Simulation summary

| Crystal | Symmetry | Functional | Remark | Result |
|---|---|---|---|---|
| BaSr4Te5 | I4/mmm | r²SCAN+rVV10 | - | elastic constant (C11) 63.0 GPa; elastic constant (C12) 33.2 GPa; elastic constant (C13) 10.2 GPa; elastic constant (C33) 86.4 GPa; elastic constant (C44) 15.0 GPa; elastic constant (C66) 38.0 GPa |
| KMn2O9HP2 | P21/m | r²SCAN+U | - | elastic constant (C44) 17.5 GPa; elastic constant (C55) 49.9 GPa; elastic constant (C66) 24.1 GPa; elastic constant (C15) -7.9 GPa; elastic constant (C25) -5.3 GPa; elastic constant (C35) -25.9 GPa |
| Sr3Si2P4 | C2/c | r²SCAN+rVV10 | - | elastic constant (C46) -2.4 GPa |
| (pentafluorophenyl)silver(I) | Cmcm | r²SCAN+rVV10 | - | elastic constant (C44) 6.3 GPa; elastic constant (C55) 3.7 GPa; elastic constant (C66) 11.6 GPa |
| Nb2Ti3C4 | C2/m | r²SCAN | - | elastic constant (C11) 400 GPa; elastic constant (C12) 111 GPa; elastic constant (C13) 141 GPa; elastic constant (C22) 445 GPa; elastic constant (C23) 108 GPa; elastic constant (C33) 464 GPa |
| Cu2Pt3Pd4 | C2/m | r²SCAN | - | elastic constant (C11) 261 GPa; elastic constant (C12) 184 GPa; elastic constant (C13) 187 GPa; elastic constant (C22) 259 GPa; elastic constant (C23) 182 GPa; elastic constant (C33) 257 GPa |
| Sc5TeSe5 | C2/m | r²SCAN | - | elastic constant (C11) 131 GPa; elastic constant (C12) 24.1 GPa; elastic constant (C13) 41.8 GPa; elastic constant (C22) 171 GPa; elastic constant (C23) 25.9 GPa; elastic constant (C33) 137 GPa |
| Fe3O2F4 | C2/m | r²SCAN+U | - | elastic constant (C11) 319 GPa; elastic constant (C12) 41.2 GPa; elastic constant (C13) 98.7 GPa; elastic constant (C22) 228 GPa; elastic constant (C23) 108 GPa; elastic constant (C33) 234 GPa |
| Al7YN8 | Cm | r²SCAN | - | elastic constant (C44) 89.1 GPa; elastic constant (C55) 93.5 GPa; elastic constant (C66) 93.6 GPa; elastic constant (C15) -2.2 GPa; elastic constant (C25) 13.2 GPa; elastic constant (C35) 4.5 GPa |
| Ga2Zn3Ag7 | Fmmm | r²SCAN | - | elastic constant (C44) 34.5 GPa; elastic constant (C55) 6.5 GPa; elastic constant (C66) 31.8 GPa |
| In2ThBr6 | C2/c | r²SCAN+rVV10 | - | elastic constant (C44) 8.9 GPa; elastic constant (C55) 7.4 GPa; elastic constant (C66) 8.2 GPa; elastic constant (C15) 4.4 GPa; elastic constant (C25) -4.4 GPa; elastic constant (C35) -0.8 GPa |
| SnPtBa2 | P21/m | r²SCAN | elastically unstable | elastic constant (C11) 61.3 GPa; elastic constant (C12) 21.9 GPa; elastic constant (C13) 28.7 GPa; elastic constant (C22) 70.9 GPa; elastic constant (C23) 16.9 GPa; elastic constant (C33) 51.7 GPa |
| MnBa2TeO6 | Fm-3m | r²SCAN+U | - | elastic constant (C11) 199 GPa; elastic constant (C12) 92.9 GPa; elastic constant (C44) 83.4 GPa |
| Na3B5O9·H2O | Pca21 | r²SCAN | - | elastic constant (C11) 161 GPa; elastic constant (C12) 39.1 GPa; elastic constant (C13) 29.6 GPa; elastic constant (C22) 108 GPa; elastic constant (C23) 69.6 GPa; elastic constant (C33) 108 GPa |
| TaSbF10 | P-1 | r²SCAN+rVV10 | - | elastic constant (C45) 0.2 GPa; elastic constant (C46) 0.5 GPa; elastic constant (C56) 0.6 GPa |
| Ho5S7 | C2/m | r²SCAN | - | elastic constant (C44) 28.2 GPa; elastic constant (C55) 43.3 GPa; elastic constant (C66) 61.5 GPa; elastic constant (C15) -6.7 GPa; elastic constant (C25) -2.3 GPa; elastic constant (C35) 1.2 GPa |
| Zn2Rh4HfSi | P4/mmm | r²SCAN | - | elastic constant (C11) 323 GPa; elastic constant (C12) 142 GPa; elastic constant (C13) 186 GPa; elastic constant (C33) 267 GPa; elastic constant (C44) 96.5 GPa; elastic constant (C66) 121 GPa |
| Ga3CoY2 | Cm | r²SCAN | - | elastic constant (C44) 55.6 GPa; elastic constant (C55) 50.4 GPa; elastic constant (C66) 69.6 GPa; elastic constant (C15) -2.1 GPa; elastic constant (C25) 5.1 GPa; elastic constant (C35) 16.0 GPa |
| Sn8AuLa4 | Pmm2 | r²SCAN | - | elastic constant (C44) 36.4 GPa; elastic constant (C55) 37.6 GPa; elastic constant (C66) 47.5 GPa |
| Ni2SrGe2 | I4/mmm | r²SCAN | - | elastic constant (C11) 167 GPa; elastic constant (C12) 26.9 GPa; elastic constant (C13) 47.4 GPa; elastic constant (C33) 84.8 GPa; elastic constant (C44) 40.5 GPa; elastic constant (C66) 27.5 GPa |
| MoKP2O7 | P21/c | r²SCAN+U | - | elastic constant (C46) -0.3 GPa |
| Ba6PtAg2 | P21/c | r²SCAN | - | elastic constant (C11) 24.1 GPa; elastic constant (C12) 9.9 GPa; elastic constant (C13) 8.5 GPa; elastic constant (C22) 27.4 GPa; elastic constant (C23) 12.2 GPa; elastic constant (C33) 19.7 GPa |
| Au3Sn4 | C2/m | r²SCAN | - | elastic constant (C46) -2.3 GPa |
| CuPt5Mg4 | P4/mmm | r²SCAN | - | elastic constant (C11) 239 GPa; elastic constant (C12) 78.0 GPa; elastic constant (C13) 136 GPa; elastic constant (C33) 164 GPa; elastic constant (C44) 90.8 GPa; elastic constant (C66) 68.7 GPa |